* wurtzite aluminum nitride, Mg-Li pair (MgAl–LiAl), charge -1, spin 1, about Cs symmetry, nucleus: N with 3 Al at 1.82 to 1.85 Å and 1 Li at 1.92 Å, 3.23 Å from the atom with the most spin, mean of 2 alike: PBEsol on HSE06 geometries ¹⁴N isotropic hyperfine coupling constant 2.29 MHz, ¹⁴N anisotropic hyperfine constant b (A∥ = a + 2b) 2.38 MHz, ¹⁴N quadrupole coupling constant e²qQ/h -0.51 MHz, Voronoi spin population of the atom 0.118 electrons